Relaxed structures from a DFT study of these cases:
- a regular Si-Si bond with added Cl near the interface of SiO2 on Si(001) (model 2)
- a regular Si-Si bond near the interface of SiO2 on Si(001) (model 2)

They can include metastable forms and reference structures, such as a clean host or a free molecule. Learned potentials proposed many of the starting structures, and made any amorphous part.

A periodic cell (ClH6O84Si167, charge -1), relaxed in r2SCAN:
258
Lattice="12.1738 0 0 0 12.1738 0 0.0833 -0.0539 29.9199" pbc="T T T"
H 12.117 8.193 0.05
Si 9.063 6.955 0.191
Si 7.025 10.756 0.54
O 7.848 7.941 0.646
Si 4.106 5.25 0.67
Si 0.931 0.418 0.82
O 8.599 5.582 0.914
H 3.521 1.235 1.112
Si 10.054 3.015 1.076
O 3.86 6.803 1.05
Si 11.158 7.761 1.082
O 2.039 11.428 1.134
Si 4.906 1.764 1.217
Si 0.02 4.098 1.214
Si 10.905 11.651 1.252
Si 7.314 8.845 1.93
O 2.983 9.105 1.873
Si 6.141 0.059 2.211
Si 8.729 4.597 2.22
Si 1.128 2.34 2.3
Si 4.731 3.76 2.371
Si 3.536 7.655 2.407
Si 2.508 10.568 2.447
Si 9.914 1.158 2.471
Si 12.05 6.073 2.454
Si 10.986 9.66 2.457
Si 6.736 4.277 3.528
Si 5.584 8.004 3.498
Si 7.925 0.667 3.63
Si 9.026 9.191 3.613
Si 4.346 11.499 3.611
Si 2.952 3.008 3.681
Si 1.792 6.68 3.696
Si 10.268 5.463 3.811
Si 0.631 10.225 3.819
Si 11.637 1.817 3.87
Si 6.127 6.131 4.89
Si 3.672 1.165 4.975
Si 7.305 2.483 4.986
Si 2.387 4.844 5.046
Si 9.634 7.353 5.037
Si 4.935 9.717 5.011
Si 8.486 10.997 5.011
Si 0.043 12.109 5.121
Si 10.965 3.662 5.152
Si 1.217 8.433 5.161
Si 5.484 1.833 6.347
Si 4.288 5.483 6.303
Si 1.887 0.564 6.414
Si 9.107 3.039 6.422
Si 7.854 6.708 6.4
Si 11.497 7.889 6.426
Si 3.1 9.094 6.397
Si 6.7 10.363 6.401
Si 10.331 11.541 6.395
Si 0.612 4.274 6.479
Si 6.092 0.015 7.737
Si 4.88 3.663 7.712
Si 3.677 7.272 7.741
Si 9.739 1.196 7.753
Si 1.247 2.403 7.765
Si 8.497 4.878 7.763
Si 12.138 6.091 7.813
Si 7.279 8.535 7.766
Si 10.932 9.73 7.774
Si 2.477 10.919 7.77
Si 7.924 0.585 9.103
Si 11.582 1.784 9.114
Si 3.065 3.042 9.109
Si 6.685 4.253 9.124
Si 1.829 6.717 9.117
Si 5.465 7.915 9.127
Si 9.109 9.123 9.125
Si 0.614 10.331 9.109
Si 4.286 11.572 9.117
Si 10.316 5.464 9.153
Si 3.662 1.208 10.486
Si 7.301 2.391 10.457
Si 10.946 3.603 10.466
Si 2.438 4.876 10.452
Si 6.095 6.1 10.48
Si 9.725 7.318 10.491
Si 1.214 8.533 10.504
Si 4.866 9.753 10.482
Si 8.531 10.953 10.491
Si 12.194 12.138 10.501
Si 5.496 1.783 11.844
Si 9.121 2.966 11.82
Si 0.6 4.261 11.792
Si 4.263 5.489 11.816
Si 6.696 10.358 11.83
Si 1.852 0.573 11.87
Si 7.912 6.726 11.854
Si 11.539 7.93 11.863
Si 3.035 9.188 11.853
Si 10.371 11.512 11.872
Si 1.242 2.45 13.139
Si 4.922 3.649 13.144
Si 8.515 4.83 13.109
Si 3.64 7.336 13.142
Si 9.732 1.148 13.22
Si 12.115 6.064 13.155
Si 7.346 8.595 13.215
Si 6.037 12.118 13.245
Si 10.99 9.729 13.317
Si 2.424 10.947 13.332
Si 1.763 6.772 14.424
Si 11.599 1.845 14.489
Si 3.111 3.02 14.461
Si 6.737 4.271 14.517
Si 10.273 5.421 14.51
Si 5.483 7.965 14.478
Si 7.876 0.503 14.575
Si 9.144 9.156 14.685
Si 4.268 11.495 14.729
Si 0.624 10.309 14.759
Si 2.573 4.959 15.626
Si 7.402 2.431 15.815
Si 6.307 6.215 15.787
Si 3.68 1.276 15.945
Si 10.941 3.615 15.893
Si 9.381 7.125 15.886
Si 12.179 0.126 15.966
Si 0.997 8.315 16.052
Si 4.822 9.559 16.098
Si 8.494 10.961 16.13
O 7.804 6.722 16.363
Si 0.69 4.476 16.93
Si 4.185 6.051 17.008
Si 10.134 0.232 17.184
Si 5.579 2.004 17.174
Si 9.3 2.488 17.224
Si 3.124 8.235 17.245
Si 1.809 0.881 17.323
Si 11.242 7.007 17.396
O 0.338 5.963 17.549
Si 6.725 9.973 17.504
O 5.323 3.369 18.024
H 2.201 11.917 18.197
O 6.066 0.912 18.272
Cl 9.887 5.485 18.405
Si 1.486 2.971 18.486
Si 4.261 4.41 18.669
O 11.297 7.985 18.692
O 8.853 2.845 18.779
O 2.992 8.558 18.867
O 2.916 3.566 19.032
Si 6.067 11.643 18.984
O 10.043 10.196 19.105
O 6.251 7.119 19.446
Si 7.181 8.471 19.382
Si 10.584 11.692 19.352
Si 10.235 8.703 19.647
O 4.592 11.438 19.639
O 8.745 8.074 19.663
O 0.481 2.899 19.761
O 12.148 11.752 19.84
O 4.871 4.942 20.074
O 7.178 11.674 20.169
Si 8.833 3.046 20.383
Si 2.945 8.365 20.469
O 9.738 0.08 20.621
Si 5.373 6.38 20.608
H 6.722 9.256 20.554
O 2.386 0.08 20.844
O 7.926 1.87 21.036
O 10.33 2.921 20.971
O 8.156 4.405 20.97
O 4.066 7.285 20.958
O 1.449 7.976 20.951
Si 3.705 11.305 20.975
Si 8.209 0.286 21.122
O 10.982 8.793 21.076
Si 0.8 -0.017 21.185
Si 11.913 2.781 21.178
O 3.278 9.771 21.184
Si 12.214 7.981 21.745
O 0.203 1.356 21.794
O 11.714 6.449 21.811
O 6.312 6.045 21.898
O 0.164 3.914 22.236
O 4.608 11.717 22.249
Si 7.287 4.8 22.287
O 0.674 11.021 22.308
H 8.06 11.982 22.497
O 6.44 3.508 22.786
Si 12.011 5.327 22.917
O 0.174 8.667 23.222
O 8.231 5.213 23.552
Si 12.238 10.247 23.569
O 1.141 5.814 23.723
Si 4.61 0.017 23.785
O 4.934 1.59 23.786
O 10.714 10.768 23.784
O 10.805 5.302 23.98
Si 6.07 2.672 24.113
O 3.151 11.912 24.426
Si 9.415 4.795 24.578
O 9.555 3.184 24.722
O 5.724 11.425 24.659
O 7.326 1.882 24.786
O 8.213 10.615 24.791
O 0.949 10.55 24.901
O 3.223 5.22 25.028
O 5.599 6.345 24.974
O 6.297 8.887 24.951
Si 9.727 11.103 25.019
O 9.642 0.545 25.219
O 5.467 3.727 25.172
Si 1.637 5.412 25.187
Si 8.82 1.929 25.419
Si 6.728 10.39 25.36
Si 4.724 5.1 25.53
Si 2.386 10.997 25.505
O 0.957 3.984 25.601
Si 6.035 7.607 25.883
O 3.295 9.714 25.892
O 9.186 5.47 26.042
O 1.274 6.623 26.207
O 10.324 10.201 26.221
O 2.905 2.466 26.544
O 7.375 7.264 26.719
O 0.448 1.562 26.817
Si 1.37 2.92 26.758
O 4.848 7.917 26.936
O 2.168 11.777 26.904
O 8.742 2.235 27.005
O 6.675 10.526 26.993
O 4.703 5.185 27.149
H 3.621 2.66 27.16
Si 8.272 6.032 27.253
Si 3.723 9.006 27.293
O 12.018 8.51 27.499
Si 1.089 7.436 27.596
Si 11.134 9.886 27.57
Si 0.907 0.244 27.678
O 7.292 4.826 27.745
O 2.422 8.302 27.943
O 12.018 11.216 27.863
O 5.424 2.927 28.082
O 1.141 3.705 28.137
Si 5.763 4.52 28.157
O 5.507 0.3 28.258
O 4.411 10.064 28.323
Si 5.831 10.871 28.362
O 9.277 0.161 28.484
Si 8.866 1.73 28.52
O 9.151 6.59 28.503
O 0.918 6.285 28.742
O 10.001 9.797 28.752
Si 5.858 1.681 29.039
O 1.269 0.766 29.172
O 7.452 1.83 29.293
Si 1.311 4.791 29.299
O 9.871 2.658 29.381
O 5.5 5.125 29.625
Si 9.388 11.104 29.575
O 2.884 4.721 29.748

A periodic cell (ClH6O84Si167, net moment 1 μB), relaxed in HSE06:
258
Lattice="12.1738 0 0 0 12.1738 0 0.0833 -0.0539 29.9199" pbc="T T T"
H 12.097 8.168 0.066
Si 9.044 6.942 0.219
Si 7.031 10.748 0.553
Si 4.106 5.25 0.69
O 7.834 7.927 0.68
Si 0.933 0.41 0.837
O 8.593 5.572 0.948
Si 10.051 3.009 1.1
O 3.889 6.8 1.084
Si 11.141 7.748 1.102
H 3.526 1.224 1.165
Si 4.913 1.754 1.24
Si 0.012 4.095 1.233
O 2.044 11.429 1.162
Si 10.912 11.642 1.276
O 2.986 9.1 1.898
Si 7.312 8.844 1.952
Si 6.153 0.05 2.225
Si 8.733 4.589 2.247
Si 1.129 2.337 2.306
Si 4.74 3.754 2.383
Si 3.543 7.655 2.428
Si 9.922 1.15 2.49
Si 12.044 6.067 2.472
Si 10.99 9.65 2.474
Si 2.514 10.563 2.464
Si 6.739 4.27 3.545
Si 5.589 8.008 3.517
Si 7.932 0.662 3.643
Si 9.029 9.19 3.626
Si 4.356 11.495 3.62
Si 2.956 3.002 3.684
Si 1.791 6.676 3.704
Si 10.27 5.458 3.83
Si 0.634 10.218 3.83
Si 11.646 1.813 3.879
Si 6.132 6.129 4.896
Si 3.678 1.161 4.975
Si 7.309 2.477 4.995
Si 2.39 4.837 5.047
Si 9.637 7.352 5.045
Si 4.94 9.717 5.023
Si 8.492 10.995 5.02
Si 0.048 12.103 5.125
Si 10.973 3.655 5.159
Si 1.22 8.426 5.169
Si 5.487 1.829 6.347
Si 4.292 5.481 6.297
Si 1.894 0.558 6.413
Si 9.114 3.032 6.423
Si 7.858 6.704 6.402
Si 11.499 7.886 6.429
Si 3.102 9.092 6.399
Si 6.707 10.361 6.404
Si 10.337 11.538 6.399
Si 0.618 4.269 6.482
Si 6.097 0.012 7.733
Si 4.883 3.663 7.702
Si 3.681 7.269 7.735
Si 9.744 1.191 7.754
Si 1.251 2.395 7.761
Si 8.506 4.873 7.755
Si 12.143 6.088 7.809
Si 7.284 8.532 7.761
Si 10.937 9.727 7.773
Si 2.481 10.914 7.767
Si 7.929 0.575 9.097
Si 11.587 1.777 9.11
Si 3.069 3.044 9.095
Si 6.694 4.245 9.105
Si 10.322 5.459 9.145
Si 1.833 6.716 9.106
Si 5.469 7.914 9.114
Si 9.111 9.119 9.118
Si 0.617 10.331 9.104
Si 4.292 11.569 9.107
Si 7.298 2.383 10.437
Si 2.439 4.877 10.437
Si 6.109 6.096 10.449
Si 3.669 1.21 10.462
Si 10.949 3.601 10.453
Si 9.731 7.315 10.478
Si 1.22 8.533 10.49
Si 4.879 9.753 10.469
Si 8.535 10.944 10.485
Si 12.195 12.132 10.498
Si 1.859 0.591 11.842
Si 5.496 1.774 11.825
Si 9.12 2.949 11.789
Si 0.601 4.266 11.779
Si 4.282 5.479 11.775
Si 7.917 6.719 11.83
Si 11.545 7.932 11.846
Si 3.043 9.195 11.827
Si 6.704 10.354 11.826
Si 10.371 11.498 11.87
Si 1.238 2.458 13.123
Si 4.911 3.64 13.111
Si 8.496 4.807 13.062
Si 12.102 6.069 13.138
Si 3.681 7.337 13.081
Si 9.716 1.137 13.197
Si 7.364 8.583 13.199
Si 6.04 12.117 13.235
Si 10.993 9.711 13.319
Si 2.451 10.97 13.29
Si 1.807 6.756 14.341
Si 11.585 1.83 14.447
Si 3.105 3.03 14.44
Si 6.727 4.238 14.477
Si 10.247 5.386 14.462
Si 5.497 7.956 14.451
Si 7.877 0.496 14.569
Si 9.149 9.138 14.7
Si 0.639 10.39 14.711
Si 4.27 11.506 14.718
Si 2.574 4.979 15.603
Si 6.272 6.171 15.735
Si 7.383 2.419 15.81
Si 10.916 3.585 15.844
Si 9.295 7.048 15.836
Si 3.669 1.293 15.926
Si 1.395 8.468 15.867
Si 12.187 0.168 15.966
Si 4.904 9.58 16.065
Si 8.518 10.967 16.125
O 7.759 6.632 16.365
Si 0.628 4.557 16.834
Si 4.204 6.042 16.977
Si 10.145 0.244 17.171
Si 5.554 1.999 17.168
Si 9.276 2.473 17.218
O 0.111 6.093 17.222
Si 1.783 1.01 17.303
Si 3.299 8.256 17.261
Si 6.762 9.994 17.493
Si 10.845 6.742 17.586
O 5.273 3.357 18.014
O 6.029 0.907 18.265
H 2.156 12.109 18.255
Si 1.43 3.12 18.463
O 11.187 8.036 18.477
Si 4.259 4.435 18.658
O 8.848 2.838 18.776
Cl 9.965 5.42 18.862
O 3.049 8.549 18.861
O 2.866 3.679 19.012
Si 6.064 11.641 18.976
O 10.08 10.246 19.072
Si 10.605 11.74 19.348
O 6.287 7.131 19.447
Si 7.191 8.496 19.377
O 8.765 8.122 19.63
Si 10.252 8.751 19.577
O 4.606 11.405 19.647
O 0.432 3.017 19.732
O 12.164 11.81 19.826
O 4.89 4.963 20.047
O 7.196 11.654 20.134
Si 8.818 2.997 20.393
Si 2.983 8.355 20.468
H 6.738 9.277 20.548
O 9.741 0.079 20.617
Si 5.41 6.382 20.606
O 2.409 0.07 20.834
O 1.49 7.927 20.916
O 7.906 1.828 21.03
O 10.317 2.87 20.966
O 8.154 4.356 20.983
O 4.113 7.295 20.959
O 11.07 8.771 20.953
Si 3.718 11.293 20.985
Si 8.209 0.25 21.117
Si 0.825 0.02 21.173
Si 11.906 2.821 21.166
O 3.273 9.763 21.184
O 0.272 1.417 21.75
Si 0.083 7.979 21.713
O 11.721 6.468 21.829
O 6.341 6.026 21.887
O 0.115 3.945 22.237
Si 7.293 4.772 22.3
O 0.645 11.08 22.301
O 4.615 11.699 22.257
H 8.059 11.92 22.48
O 6.435 3.491 22.791
Si 11.994 5.35 22.945
O 0.195 8.707 23.16
O 8.234 5.187 23.558
Si 0.067 10.274 23.555
O 1.129 5.812 23.747
Si 4.626 -0.002 23.796
O 4.955 1.567 23.789
O 10.713 10.757 23.794
O 10.786 5.33 23.998
Si 6.069 2.665 24.125
O 3.171 11.898 24.437
Si 9.41 4.796 24.605
O 5.742 11.402 24.655
O 7.335 1.904 24.804
O 9.569 3.189 24.752
O 8.221 10.601 24.812
O 0.962 10.555 24.877
O 3.209 5.226 25.045
O 5.587 6.338 24.982
O 6.31 8.872 24.971
Si 9.732 11.1 25.033
O 9.637 0.543 25.21
O 5.441 3.722 25.161
Si 1.626 5.414 25.214
Si 8.829 1.93 25.437
Si 6.736 10.374 25.377
Si 4.712 5.095 25.537
Si 2.386 10.999 25.512
O 0.945 3.992 25.632
Si 6.024 7.594 25.898
O 3.277 9.715 25.917
O 9.164 5.473 26.06
O 1.26 6.628 26.224
O 10.339 10.212 26.235
O 2.889 2.467 26.545
O 7.351 7.245 26.747
Si 1.361 2.923 26.782
O 0.434 1.572 26.855
O 4.829 7.909 26.934
O 2.149 11.791 26.895
O 8.759 2.216 27.023
O 6.667 10.525 27.006
H 3.602 2.629 27.167
O 4.704 5.169 27.152
Si 8.253 6.02 27.28
Si 3.714 8.999 27.309
O 12.017 8.515 27.519
Si 1.081 7.437 27.614
Si 11.136 9.891 27.589
Si 0.902 0.247 27.696
O 7.281 4.807 27.761
O 12.021 11.215 27.884
O 2.417 8.294 27.959
O 5.405 2.912 28.101
O 1.161 3.706 28.163
Si 5.751 4.502 28.168
O 5.492 0.283 28.285
O 4.417 10.044 28.339
Si 5.828 10.86 28.377
O 9.284 0.163 28.522
Si 8.863 1.724 28.542
O 9.124 6.575 28.532
O 0.907 6.285 28.756
O 10.004 9.802 28.767
Si 5.847 1.667 29.053
O 1.274 0.75 29.191
O 7.44 1.815 29.293
Si 1.304 4.797 29.321
O 9.85 2.659 29.413
O 5.483 5.11 29.63
Si 9.394 11.101 29.599
O 2.864 4.741 29.799
